First-principles data

r²SCAN gives a (100) film of TaAsP (about 12 Å thick (on the ordered crystal's own axes), with Si for the outermost As) (remark: doubtful: the average over energy may be far from the value at the Fermi level itself, and can even change the other way) a D(E) averaged from about 0.2 eV below to about 0.2 eV above EF of 0.318 states/eV per atom.
GGA-PBEsol predicts that a thin (100)-oriented layer of Ag3Sn (about 7 Å thick, with palladium in place of the outermost silver) (remark: doubtful) has a D(E) averaged from about 0.2 eV below to about 0.2 eV above EF of 0.366 states/eV per atom.
PBE+D3 gives the Al3Ag (111) surface in Pm-3m (d_slab = 11.6 Å) a D(E) averaged from about 0.2 eV below to about 0.2 eV above EF of 0.424 states/eV per atom.
GGA-PBE gives the CuO (101) surface in P42/mmc (d_slab = 5.1 Å) a D(E) averaged from about 0.2 eV below to about 0.2 eV above EF of 0.676 states/eV per atom.
r²SCAN predicts that a thin (010)-oriented layer of CrMnAs2 (~12 Å thick, indexed on the ordered crystal's axes, outermost Cr replaced by Mo) has a D(E) averaged from about 0.2 eV below to about 0.2 eV above EF of 0.597 states/eV per atom, a degree of spin polarisation around EF of -17.61 % and a largest atomic spin magnetic moment of 2.678 Bohr magnetons.
LDA predicts that the CdSnAs2 (11-20) surface in R-3m (d_slab = 6.0 Å) has a D(E) averaged from about 0.2 eV below to about 0.2 eV above EF of 0.744 states/eV per atom.
GGA-PBEsol predicts that the PdTe2 (11-20) surface in P-3m1 (d_slab = 6.1 Å) has a D(E) averaged from about 0.2 eV below to about 0.2 eV above EF of 0.383 states/eV per atom.
rev-vdW-DF2 gives the (0001) surface of TaGe2 in P6222 (13.5 Å film) a D(E) averaged from about 0.2 eV below to about 0.2 eV above EF of 0.637 states/eV per atom.
GGA-PBEsol predicts that the B27 TiSi (001) surface (d_slab = 5.0 Å) has a D(E) averaged from about 0.2 eV below to about 0.2 eV above EF of 1.256 states/eV per atom.
GGA-PBE gives the MoOs (11-20) surface in P-6m2 (d_slab = 8.3 Å) a D(E) averaged from about 0.2 eV below to about 0.2 eV above EF of 0.822 states/eV per atom.
GGA-PBEsol gives the (111) surface of Fe in Fm-3m (9.8 Å film) (remark: doubtful) a D(E) averaged from about 0.2 eV below to about 0.2 eV above EF of 1.816 states/eV per atom.
GGA-PBEsol predicts that a thin (111)-oriented layer of Nb (about 8 Å thick, with molybdenum in place of the outermost niobium) has a D(E) averaged from about 0.2 eV below to about 0.2 eV above EF of 1.004 states/eV per atom.
LDA predicts that the rock-salt HfC (110) surface in Fm-3m (d_slab = 19.4 Å) has a D(E) averaged from about 0.2 eV below to about 0.2 eV above EF of 0.266 states/eV per atom.
RPBE predicts that the (0001) surface of Li3Ag in P63/mmc (9.3 Å film) (remark: doubtful) has a D(E) averaged from about 0.2 eV below to about 0.2 eV above EF of 0.240 states/eV per atom.
GGA-PBEsol predicts that LaCo2GeSi in I4mm has a D(E) averaged from about 0.2 eV below to about 0.2 eV above EF of 0.831 states/eV per atom.
optB86b-vdW gives a thin (010)-oriented layer of Ba3Al2Si2 (about 10 Å thick, with lanthanum in place of the outermost barium) a D(E) averaged from about 0.2 eV below to about 0.2 eV above EF of 0.734 states/eV per atom.
GGA-PBEsol gives a thin (110)-oriented layer of GeNiSi (about 8 Å thick, with titanium in place of the outermost silicon) a D(E) averaged from about 0.2 eV below to about 0.2 eV above EF of 0.556 states/eV per atom.
r²SCAN predicts that the GaSb (100) surface in I-4m2 (d_slab = 16.3 Å) (remark: doubtful) has a D(E) averaged from about 0.2 eV below to about 0.2 eV above EF of 0.395 states/eV per atom.
GGA-PBEsol predicts that the CaMnSn (100) surface in P4/nmm (d_slab = 4.4 Å) (remark: not the ground state) has a D(E) averaged from about 0.2 eV below to about 0.2 eV above EF of 1.156 states/eV per atom, a degree of spin polarisation around EF of -32.99 % and a largest atomic spin magnetic moment of 3.564 Bohr magnetons.
PBE+D3(BJ) predicts that Hf2ZrSe3Te3 in Cm has a D(E) averaged from about 0.2 eV below to about 0.2 eV above EF of 0.219 states/eV per atom.
PW91 predicts that the C40 TaSi2 (0001) surface in P6422 (d_slab = 4.4 Å) has a D(E) averaged from about 0.2 eV below to about 0.2 eV above EF of 0.596 states/eV per atom.
WC predicts that the ordered Nb0.5Ta0.5Mo (110) surface in Fm-3m (d_slab = 6.8 Å) has a D(E) averaged from about 0.2 eV below to about 0.2 eV above EF of 1.147 states/eV per atom.
r²SCAN predicts that the Sr2CuO4 (001) surface in I4/mmm (d_slab = 12.1 Å) (remark: doubtful) has a D(E) averaged from about 0.2 eV below to about 0.2 eV above EF of 0.271 states/eV per atom.
rVV10 gives a (110) film of GaBi (about 13 Å thick) (remark: doubtful) a D(E) averaged from about 0.2 eV below to about 0.2 eV above EF of 0.060 states/eV per atom.